Computed values

IrAl(001)/PbZr0.5Ti0.5O3(001)/IrAl(001) capacitor (P4mm film, Ir-terminated electrodes) under short-circuit boundary conditions, 16 cation planes thick, ending in (Zr,Ti)O2 below and PbO above, ordered alloy, CsCl-type IrAl strained to fit the film, abrupt single-domain model, polarized away from the top interface
functional: PBEsol on r2SCAN+rVV10 geometries
remark: not checked against measurements; the electrode is strained by up to 5.7%; carriers spilled into the film in r2SCAN+rVV10, so barriers and fields reflect a pinned band edge, not the interface
out-of-plane electric field in the film (negative if it opposes the polarization): -4.4 MV/cm

shorted MFM stack of IrAl(110)/o-HfO2(001) (Pca21)/IrAl(110), 8 cation layers thick, CsCl-type IrAl strained to match the film, abrupt interfaces, single domain, polarization referenced to cubic fluorite
functional: RPBE on r2SCAN+rVV10 geometries
remark: not checked against measurements; sensitive to the k-mesh
out-of-plane electric field in the film (negative if it opposes the polarization): 1.6 MV/cm

short-circuited Pt(111)/wurtzite AlN(0001)/Pt(111) capacitor, 8 cation planes thick, fcc Pt strained to fit the film, abrupt single-domain model, with 1 N added for each outermost cation at its top interface, polarized away from the top interface
functional: TASK on r2SCAN+rVV10 geometries
remark: not checked against measurements; an electrode reconstructed
out-of-plane electric field in the film (negative if it opposes the polarization): -3.1 MV/cm

short-circuited CoSi2/o-Hf0.5Zr0.5O2/CoSi2 heterostructure (polar Pca2_1 phase, Si-terminated electrodes, all layers (001)-oriented), 8 cation planes thick, ordered alloy, fluorite-type CoSi2 strained to fit the film, abrupt single-domain model, polarization counted from cubic fluorite, with 1/2 O added and 1/2 H added for each outermost cation at its top interface, polarized away from the top interface
functional: r2SCAN+rVV10
remark: not checked against measurements; the electrode is strained by up to 5.1%; an electrode reconstructed
out-of-plane electric field in the film (negative if it opposes the polarization): -4.7 MV/cm